crystal  system  theory  remark  result
low-density amorphous structure of InGaZnO$_{4}$ at 5.24 grams per cubic centimetre  metal with a share of the trapped electrons at an O vacancy (charge 0)  HSE06 ΔSCF on r2SCAN geometries  not checked against measurements; a learned potential made the glass; some sites aren't minima in HSE06; some sites include a lasting rearrangement of the glass  XPS binding-energy shift of Zn 2p from the zinc average in the defect-free film (highest value among 15 sites where the probed atom is Zn) 0.65 eV; 1σ scatter in ΔE$_{B}$(Zn 2p) over 15 sites where the atom is Zn 0.37 eV; average Zn 2p chemical shift for zinc bonded to 2 O (6 sites, relative to the mean zinc binding energy in the defect-free film) 0.33 eV; average Zn 2p chemical shift for zinc bonded to 3 O (8 sites, relative to the mean zinc binding energy in the defect-free film) -0.13 eV
amorphous In-Zn mixed oxide with a molar In-to-Zn ratio of 1:3  Zn atom (with a share of the trapped electrons; neighbours O at 1.95, 2.04 and 2.11 Å; nearest metal Zn at 2.48 Å; 1.89 Å from the defect) at an O vacancy holding one H (charge -1; as H on metal; the missing O was bonded to 1 In and 3 Zn; nearest metals Zn at 1.9 Å, Zn at 2.0 Å, Zn at 2.1 Å, In at 2.1 Å and Zn at 3.0 Å)  LAK ΔSCF on r2SCAN geometries  not checked against measurements; a learned potential made the glass; it may ionize in a larger cell; metals trap two of the electrons, and in HSE06 such forms are almost never as stable as charge +1; without the cell's charged background, about 0.2 eV higher per unit of positive charge  Zn 2p core-level binding energy shift relative to the Zn average in the defect-free film -0.12 eV